{"compound": "La3AsS3", "space_group": "R3c", "system": "(31-42) surface", "method": "r²SCAN", "surface energy [J/m²]": 0.8}
{"compound": "Th2FeIr5B2 (thorium iron iridium boride)", "space_group": "P4/mbm, no. 127", "system": "(201)-oriented surface", "method": "r²SCAN", "surface energy [J/m²]": 1.3}
{"compound": "TiSnO3 (titanium tin oxide)", "space_group": "R3m, no. 160", "system": "(10-11)-oriented surface", "method": "r²SCAN", "remark": "may be polar", "surface energy [J/m²]": 0.7}
{"compound": "SrBiCuS3 (strontium bismuth copper sulfide)", "space_group": "Cmcm, no. 63", "system": "(130)-oriented surface", "method": "r²SCAN", "surface energy [J/m²]": 0.4}
{"compound": "Tl5Cu4Sc10S20 (thallium copper scandium sulfide)", "space_group": "Cmcm, no. 63", "system": "(001)-oriented surface", "method": "r2SCAN+rVV10", "surface energy [J/m²]": 0.6}
{"compound": "Ba-Sc-Co-Ir compound Ba2Sc8Co3Ir5", "space_group": "I4/mmm, no. 139", "system": "(001)-oriented surface", "method": "r²SCAN", "surface energy [J/m²]": 0.2}
{"compound": "Lu-Ta-Re-Os compound LuTa3ReOs3", "space_group": "R-3m, no. 166", "system": "(11-20)-oriented surface", "method": "r²SCAN", "surface energy [J/m²]": 2.6}
{"compound": "NdAlO3 (neodymium aluminum oxide)", "space_group": "Cmcm, no. 63", "system": "(100)-oriented surface", "method": "r²SCAN", "surface energy [J/m²]": 1.1}
{"compound": "Zn4PS2I", "space_group": "I-4, no. 82", "system": "(102)-oriented surface", "method": "r²SCAN", "surface energy [J/m²]": 0.5}
{"compound": "Hf3TaWSi3N", "space_group": "P-31m, no. 162", "system": "(21-30)-oriented surface", "method": "GGA-PBEsol", "surface energy [J/m²]": 2.5}
{"compound": "matlockite-type CaClF", "system": "(001)-oriented surface", "method": "r²SCAN", "surface energy [J/m²]": 0.1}
{"compound": "low-pressure Mg3BN3", "system": "(11-20)-oriented surface", "method": "r2SCAN+rVV10", "surface energy [J/m²]": 1.3}
{"compound": "ordered Ge0.125Si0.875", "space_group": "P-43m, no. 215", "system": "(310)-oriented surface", "method": "r²SCAN", "surface energy [J/m²]": 1.5}
{"compound": "Sc2Hf3B2C4", "space_group": "Cmcm, no. 63", "system": "(010)-oriented surface", "method": "r²SCAN", "surface energy [J/m²]": 1.9}
{"compound": "chalcopyrite BeSiP2", "system": "(110)-oriented surface", "method": "r2SCAN+rVV10", "surface energy [J/m²]": 1.4}
{"compound": "Fe-Pd-Pt compound FePd12Pt3", "space_group": "Im-3m, no. 229", "system": "(100)-oriented surface", "method": "r²SCAN", "surface energy [J/m²]": 1.8}
{"compound": "Hf2Ta4Rh7Sb7 (hafnium tantalum rhodium antimonide)", "space_group": "P1, no. 1", "system": "(1-10)-oriented surface", "method": "r²SCAN", "remark": "may be polar", "surface energy [J/m²]": 1.7}
{"compound": "Nb-Re compound Nb5Re3", "space_group": "Im-3m, no. 229", "system": "(110)-oriented surface", "method": "r²SCAN", "surface energy [J/m²]": 3.0}
{"compound": "K2Nb4Mo2O17 (potassium niobium molybdenum oxide)", "space_group": "P-3m1, no. 164", "system": "(0001)-oriented surface", "method": "r²SCAN", "surface energy [J/m²]": 0.2}
{"compound": "Ca7Mn8Si17O48", "space_group": "P1, no. 1", "system": "(1-10)-oriented surface", "method": "r2SCAN+U", "surface energy [J/m²]": 0.8}
{"compound": "Ti-Fe-Co compound TiFeCo", "space_group": "Imma, no. 74", "system": "(100)-oriented surface", "method": "r²SCAN", "surface energy [J/m²]": 2.6}
{"compound": "Mn13Ge2I24", "space_group": "P-1", "system": "(1-11) surface", "method": "r2SCAN+U+rVV10", "surface energy [J/m²]": 0.2}
{"compound": "Ti-Pd-Pt compound TiPdPt2", "space_group": "P4/mmm, no. 123", "system": "(110)-oriented surface", "method": "r²SCAN", "surface energy [J/m²]": 2.3}
{"compound": "Pr2NiSb2", "space_group": "I-42d", "system": "(001) surface, no spin", "method": "r2SCAN+rVV10", "surface energy [J/m²]": 1.0}
{"compound": "V-W-Re-Al compound V2WRe4Al", "space_group": "I4/mmm, no. 139", "system": "(101)-oriented surface", "method": "r²SCAN", "surface energy [J/m²]": 3.5}
{"compound": "Cr4ZrN5 (chromium zirconium nitride)", "space_group": "C2/m, no. 12", "system": "(31-2)-oriented surface", "method": "r²SCAN", "surface energy [J/m²]": 1.4}
{"compound": "Li2Ba2AgAsTe2", "space_group": "P63mc", "system": "(21-30) surface", "method": "r2SCAN+rVV10", "surface energy [J/m²]": 0.6}
{"compound": "Mn2CrTaO6", "space_group": "R32", "system": "(0001) surface", "method": "r2SCAN+U", "surface energy [J/m²]": 1.4}
{"compound": "Li3Ag2AuGa4Al2O12", "space_group": "Cmcm, no. 63", "system": "(100)-oriented surface", "method": "r²SCAN", "surface energy [J/m²]": 1.4}
{"compound": "Ir-Pt-Be-Ga compound Ir8Pt2Be3Ga7", "space_group": "P4mm, no. 99", "system": "(101)-oriented surface", "method": "r²SCAN", "surface energy [J/m²]": 1.7}
{"compound": "HfB2O5", "space_group": "P2_1/c, no. 14", "system": "(11-1)-oriented surface", "method": "r²SCAN", "surface energy [J/m²]": 1.1}
{"compound": "MgZnHfO4 (magnesium zinc hafnium oxide)", "space_group": "P4_122, no. 91", "system": "(110)-oriented surface", "method": "r²SCAN", "surface energy [J/m²]": 1.3}